Task: estimate the G₀W₀@r2SCAN (with r2SCAN's spin-orbit coupling added) result for SbBF8 in Cmcm.
Answer: theoretical lowest direct energy gap at the G0W0 level including spin–orbit interaction 10.08 eV and theoretical G0W0+SOC direct–fundamental gap difference 0.00 eV

Task: estimate the r²SCAN result for AuTa in P4/mmm.
Answer: formation energy from the elements -0.04 eV per atom

Q: What does r²SCAN give for the (110) surface of TcSb2 in Pnnm?
A: The E_vac − EF is 4.49 eV.

Task: estimate the r²SCAN result for Hf4N in C2/m (face: (1 0 0)).
Answer: E_surf of the energetically most favourable (100) termination 2.02 J/m2 and work function of the most stable (100) termination 4.50 eV

Task: estimate the r²SCAN result for Li8NiTa7O24 in P1 (remark: the magnetic order is undecided).
Answer: magnetization M 0.03 μB/atom

Q: What does r²SCAN give for Ga4Co5Fe in R-3m?
A: The formation energy from the elements is -0.20 eV per atom.

Task: estimate the r2SCAN+rVV10 result for the (110) surface of In3Hg8K3 in Immm.
Answer: surface energy γ 0.49 J/m2

Task: estimate the r²SCAN result for Zn8Rh4Sr in I4/mmm.
Answer: magnetization M 0.00 μB/atom

Task: estimate the r²SCAN result for PtAsS in P2_13.
Answer: volume 17.9 Å3/atom

Q: What does the study of a molecule's splitting in DFT (r2SCAN, on a path from the gas that only a learned potential relaxed) give for the (0001) surface of Pd2ThBaP2 in P-3m1 (remark: on (0001))?
A: The r²SCAN barrier height Eb for dissociative chemisorption of gaseous H2S is 0.00 eV.

Task: estimate the r2SCAN+U result for CrNi24Sr23O72 in P1.
Answer: volume 12.0 Å3/atom

Q: What does r²SCAN give for Cu3La2 in Cmcm?
A: The crystal density is 6.93 g/cc, the atomization energy per atom is 4.08 eV per atom and the D(EF) is 0.72 per eV per atom.

Q: What does r²SCAN give for C at an interstitial site in hexagonal PdTe?
A: The binding energy of a single interstitial C atom is -4.11 eV, the ΔV_rel(C_i) is 18.4 Å^3 and the change in total magnetic moment of the cell on adding one C atom is 0.19 Bohr magnetons.

Task: estimate the r²SCAN result for the (210) surface of orthorhombic TiGd2O5.
Answer: cation-site NH3 adsorption energy -1.08 eV

Q: What does HSE give for LiCa7V8O16 in C2/m?
A: The max. atomic moment is 2.22 Bohr magnetons, the saturation magnetization is 0.00 T and the magnetic energy difference ΔE = E_other − EFM (lowest-energy other order) is -130 meV per magnetic atom.

Task: estimate the PET-MAD, on structures that it relaxed and DFT didn't result for the (111) surface of Ir2GdB2 in Fddd (remark: on (111), O next to Gd, H to Gd and Ir).
Answer: energy barrier for H2O(ads) dissociation from a machine learning force field (MLFF), with structures optimised by the same model 0.08 eV and MLIP transition-state energy for H2O dissociation on MLIP-relaxed structures -1.17 eV

Q: What does r2SCAN+rVV10 give for Hg4Te2SeS in I-42m?
A: The theoretical energy band gap is 0.00 eV.

Task: estimate the the study of a defect (r2SCAN, against HSE06's band edges, with one trapped carrier's self-interaction removed) result for Sn on As's site in AsIO5 in Cc.
Answer: defect formation energy for a midgap Fermi level, minimized over the allowed atomic chemical potentials 1.14 eV

Task: estimate the the study of a defect (r2SCAN, against HSE06's band edges) result for Al replacing Se in Bi2Se3O9 in P2_1/c.
Answer: defect formation energy for a midgap Fermi level, minimized over the allowed atomic chemical potentials 1.93 eV

Task: estimate the r²SCAN result for PdAg2F5 in C2/c.
Answer: modulus of elasticity in shear 15 GPa and Young's modulus (Y) 41 GPa

Task: estimate the r²SCAN result for the (10-2) surface of monoclinic MoO2.
Answer: surface energy γ 1.77 J/m2

Task: estimate the r²SCAN result for NaZnGe in P-6m2.
Answer: magnetization M 0.00 μB/atom

Q: What does HSE06+D3 give for AlCdSbTe in R3m?
A: The theoretical direct band gap is 2.01 eV, the crystal density is 5.30 g/cc and the decomposition energy ΔEd (compound minus competing phases) is 17 meV per atom.

Task: estimate the r2SCAN+rVV10 result for Ga4CdSb4Se in Cm.
Answer: electron band mass 0.05 mₑ